Calculated properties

crystal, method, remark, Allen–Feldman thermal conductivity κ_AF at 300 K [W/mK], thermal diffusivity (300 K) [mm²/s]
non-crystalline 74.3ZrO2-14.7TiO2-4.7Al2O3-6.3HfO2 (mol%), r2SCAN+rVV10, a learned potential made the glass; this method failed its lab check; its conductivities tend to be low, 1.04, 0.403
non-crystalline 55.1SnO2-26.1In2O3-18.8Ga2O3 (mol%), r2SCAN+rVV10, a learned potential made the glass; this method failed its lab check; its conductivities tend to be low, 0.790, 0.317
non-crystalline 72HfO2-22Al2O3-6.1ZrO2 (mol%), r2SCAN+rVV10, a learned potential made the glass; this method failed its lab check; its conductivities tend to be low, 0.862, 0.339
amorphous Ge34Si31Se35, r2SCAN+rVV10, a learned potential made the glass; this method failed its lab check; its conductivities tend to be low, 0.241, 0.161
non-crystalline Sb45Ge25Te16Se14, r2SCAN+rVV10, a learned potential made the glass; this method failed its lab check; its conductivities tend to be low, 0.160, 0.122
non-crystalline 42.2La2O3-19.8Al2O3-27.6ZrO2-10.3Sc2O3 (mol%), r2SCAN+rVV10, a learned potential made the glass; this method failed its lab check; its conductivities tend to be low, 0.805, 0.356
amorphous As40Se43Te17, r2SCAN+rVV10, a learned potential made the glass; this method failed its lab check; its conductivities tend to be low, 0.135, 0.103
non-crystalline 27.4PbO–3.9Bi2O3–68.7SiO2 (mol%), r2SCAN+rVV10, a learned potential made the glass; this method failed its lab check; its conductivities tend to be low, 0.520, 0.295
non-crystalline P14Se47Te39, r2SCAN+rVV10, a learned potential made the glass; this method failed its lab check; its conductivities tend to be low, 0.132, 0.107
non-crystalline Si0.83Mg0.17O0.452N0.918, r2SCAN+rVV10, a learned potential made the glass; this method failed its lab check; its conductivities tend to be low, 1.23, 0.589
non-crystalline 52.8TiO2-34.8SiO2-12.4Nb2O5 (mol%), r2SCAN+rVV10, a learned potential made the glass; this method failed its lab check; its conductivities tend to be low, 0.895, 0.420
non-crystalline 66Ga2O3-34In2O3 (mol%), r2SCAN+rVV10, a learned potential made the glass; this method failed its lab check; its conductivities tend to be low, 0.829, 0.326
non-crystalline 43.9Al2O3-56.1ZrO2 (mol%), r2SCAN+rVV10, a learned potential made the glass; this method failed its lab check; its conductivities tend to be low, 1.18, 0.471
non-crystalline 62.3ZnO-15Al2O3-18GeO2-4.8In2O3 (mol%), r2SCAN+rVV10, a learned potential made the glass; this method failed its lab check; its conductivities tend to be low, 0.753, 0.300
non-crystalline Si52N25C23 (mass density 2.590 g cm⁻³), r2SCAN+rVV10, a learned potential made the glass; this method failed its lab check; its conductivities tend to be low, 1.14, 0.591
amorphous As18Sb11Sn8Se63, r2SCAN+rVV10, a learned potential made the glass; this method failed its lab check; its conductivities tend to be low, 0.153, 0.115
non-crystalline Ge22.22Sb22.22Se55.56, r2SCAN+rVV10, a learned potential made the glass; this method failed its lab check; its conductivities tend to be low, 0.164, 0.122
non-crystalline 76.4Al2O3-6.6Ta2O5-11.3HfO2-5.7La2O3 (mol%), r2SCAN+rVV10, a learned potential made the glass; this method failed its lab check; its conductivities tend to be low, 1.14, 0.467
non-crystalline 78.8SiO2-18.2La2O3-3B2O3 (mol%), r2SCAN+rVV10, a learned potential made the glass; this method failed its lab check; its conductivities tend to be low, 0.624, 0.327
amorphous Si50K30Ge20 oxide, r2SCAN+rVV10, a learned potential made the glass; the cells have voids; this method failed its lab check; its conductivities tend to be low, 0.560, 0.324
non-crystalline Ge43Si21S36, r2SCAN+rVV10, a learned potential made the glass; this method failed its lab check; its conductivities tend to be low, 0.280, 0.183
non-crystalline 52.7In2O3-47.3ZnO (mol%), r2SCAN+rVV10, a learned potential made the glass; this method failed its lab check; its conductivities tend to be low, 0.826, 0.320
non-crystalline 81.8In2O3-18.2SiO2 (mol%), r2SCAN+rVV10, a learned potential made the glass; this method failed its lab check; its conductivities tend to be low, 0.742, 0.306
amorphous Al39Zn35In26 oxide, r2SCAN+rVV10, a learned potential made the glass; this method failed its lab check; its conductivities tend to be low, 0.839, 0.325